Simulation summary

At the ωB97M-V/SMD//B3LYP-D4 level, the first transition state (TS1) along the pathway by which HF breaks the Ga–As bond of Ga(OH)₂(H₂O)-AsH₂ (a cluster representing GaAs) in water (2 further explicit waters, etchant at 1 mol/L, a path on which the metal first binds the new group; at this point: Ga-F forms, Ga-O breaks and 2 H transfers) shows a Ga-As Wiberg bond order (bond to the leaving group) of 0.96, an intrinsic atomic orbital charge on the central Ga of 1.04 e, an intrinsic atomic orbital charge on the leaving As of -0.12 e and a Ga-F Wiberg bond order (forming bond) of 0.20.